DFT results

Crystal  Case  Functional  Remark  Hill-averaged bulk modulus [GPa]  Isotropic aggregate shear modulus, (G_V + G_R)/2 [GPa]
polar Pca2₁ HfO₂ with cation-site fractions of 12.5% Y and 6.25% Mo  zero pressure, one Hf₂₆Y₄Mo₂O₆₄ SQS  LDA  not checked against measurements  207  104
polar Pca2₁ HfO₂ with cation-site fractions of 6.25% Sr and 12.5% Ta  zero pressure, one Hf₂₆Ta₄Sr₂O₆₄ SQS  r2SCAN  not checked against measurements  193  100
tetragonal (P42/nmc) phase of ZrO₂ doped with Tb on 12.5% of cation sites, with 3.12% of the O sites vacant for charge compensation  zero pressure, one Zr₂₈Tb₄O₆₂ SQS  r2SCAN+rVV10  not checked against measurements  187  53
Ca+Mo co-substituted ZrO₂ with the tetragonal P42/nmc structure (cation-site fractions: 6.25% Ca, 6.25% Mo)  zero pressure, one Zr₂₈Ca₂Mo₂O₆₄ SQS  r2SCAN+rVV10  not checked against measurements  172  47
polar Pca2₁ ZrO₂ with cation-site fractions of 6.25% Sc and 3.12% W  zero pressure, one Zr₂₉Sc₂WO₆₄ SQS  PBEsol  not checked against measurements  198  101
N,H-codoped tetragonal HfO₂ (P42/nmc) with anion-site fractions of 1.56% N and 1.56% H  σ = 0, Hf₃₂O₆₂NH supercell  r2SCAN+rVV10  not checked against measurements  207  70
polar orthorhombic (Pca2_1) ZrO₂, Mg on 3.12% of cation sites, compensating O vacancies on 1.56% of O sites, uncompensated O vacancies on 3.12% of O sites  zero pressure, one Zr₃₁MgO₆₁ SQS  r2SCAN  not checked against measurements  189  92
Pca2₁ ZrO₂ with 6.25% Al on cation sites and 3.12% H on anion sites  zero pressure, one Zr₃₀Al₂O₆₂H₂ SQS  r2SCAN+rVV10  not checked against measurements  200  100
Y+P co-substituted HfO₂ with the tetragonal P42/nmc structure (cation-site fractions: 6.25% Y, 6.25% P)  zero pressure, one Hf₂₈Y₂P₂O₆₄ SQS  r2SCAN+rVV10  not checked against measurements; the tetragonal cell is distorted, and is tetragonal only on average  212  59
polar orthorhombic (Pca21) HfO2 with Tm on 6.25% of the cation sites and compensating vacancies on 1.56% of the O sites  stress-free, one quasi-random Hf30Tm2O63 cell  HSE06  not checked against measurements  213  109
Y+Mo co-substituted ZrO₂ with the tetragonal P42/nmc structure (cation-site fractions: 6.25% Y, 3.12% Mo)  zero pressure, one Zr₂₉Y₂MoO₆₄ SQS  r2SCAN+rVV10  not checked against measurements  183  66
polar orthorhombic (Pca21) Hf₀.₂₅Zr₀.₇₅O₂ with Sc on 12.5% of the cation sites and compensating vacancies on 3.12% of the O sites  zero pressure, one Zr₂₁Hf₇Sc₄O₆₂ SQS  HSE06  not checked against measurements; the polar phase is strongly distorted  196  86
6.25 cat% La-doped polar orthorhombic HfO₂ (Pca21) with charge-compensating vacancies on 1.56% of the oxygen sites and dopants sequentially filling neighboring cation layers perpendicular to the c axis  σ = 0, Hf₃₀La₂O₆₃ supercell  HSE06  not checked against measurements  201  107
polar orthorhombic (Pca21) HfO2 with Mg on 3.12% of the cation sites and Mo on 3.12% of the cation sites  stress-free, one quasi-random Hf30MgMoO64 cell  LDA  not checked against measurements  227  115
polar orthorhombic Hf₀.₂₅Zr₀.₇₅O₂ with Si substituting for 6.25% of the cations  zero pressure, one Zr₂₃Hf₇Si₂O₆₄ SQS  r2SCAN  not checked against measurements; a more distorted form of the stress-free polar phase is lower; uncertain, as one strain is very soft  180  78
polar Pca2₁ Hf₀.₅Zr₀.₅O₂ with cation-site fractions of 3.12% Ga and 3.12% P  zero pressure, one Hf₁₅Zr₁₅GaPO₆₄ SQS  LDA  not checked against measurements  211  99